When N_i^{0} in InAgMg14 (space group P4/mmm, tetragonal) (32-atom simulation cell, with respect to the elemental phases) is calculated with r2SCAN meta-GGA, the defect formation enthalpy ΔHf is -1.54 eV.
When Se_Hg^{0} (site 3 of 3) in ZnHg6CdSe8 (space group P-42m, tetragonal) (32-atom simulation cell, with respect to the elemental phases) is calculated with HSE06 hybrid DFT (remark: doubtful: it includes the strain energy of another functional's geometry), the defect formation enthalpy ΔHf is 2.17 eV.
When Vac_Zn^{0} in Zn4MoZr (space group F-43m, cubic) (24-atom simulation cell, with respect to the elemental phases) is calculated with BEEF-vdW, the defect formation enthalpy ΔHf is 1.67 eV.
We ran r2SCAN meta-GGA on Vac_B^{0} in KBO2 (space group R-3c, rhombohedral) (48-atom simulation cell, with respect to the elemental phases) and found that its defect formation enthalpy ΔHf is 9.01 eV.
When Ca_La^{0} in Ag4LaCa2Ba (space group R-3m, rhombohedral) (32-atom simulation cell, with respect to the elemental phases) is calculated with HSE06 hybrid DFT (remark: doubtful: it includes the strain energy of another functional's geometry), the defect formation enthalpy ΔHf is 0.30 eV.
We ran HSE06 hybrid DFT on La_In^{0} (11-fold site) in In5RuLa (space group P4/mmm, tetragonal) (28-atom simulation cell, with respect to the elemental phases) (remark: doubtful: it includes the strain energy of another functional's geometry) and found that its defect formation enthalpy ΔHf is 0.00 eV.
When a neutral Co-on-La antisite in Ba2La2CoTe2O12 (space group R-3) (38-atom cell, from the pure elements) is calculated with DFT (PBEsol), the defect formation enthalpy ΔHf is 9.15 eV.
When Cu_Zn^{0} (4-fold site) in AlZn3Cu4Ca2 (space group P-4m2, tetragonal) (30-atom simulation cell, with respect to the elemental phases) is calculated with DFT (PBEsol), the defect formation enthalpy ΔHf is 0.35 eV.